Computed values

Zn2TeSe (Cm), +0.8% biaxial strain in the (001) plane / GGA-PBEsol (remark: doubtful) / longest Se bond length in the first coordination shell 2.629 angstrom
In3GaSe3S (Cm), +1% uniaxial strain along [001] / r2SCAN+D3(BJ) / longest Se bond length in the first coordination shell 2.663 angstrom / average lateral strain -0.264 %
C3SSe2Y6 (C2/m), biaxially strained by +1.5% in the (001) plane / r²SCAN / longest Se bond length in the first coordination shell 2.919 angstrom / ε_zz (z normal to the (001) plane) -0.807 %
MoSSe (Cm), biaxially strained by +2.25% in the (100) plane / r2SCAN+D3(BJ) / longest Se bond length in the first coordination shell 2.547 angstrom / ε_zz (z normal to the (100) plane) -1.270 %